Simulation summary

Crystal, Symmetry, Case, Theory, Calculated energy gap [eV]
GaLiSSe, "I212121, #24", -1% biaxial strain parallel to (010), r²SCANh, 3.83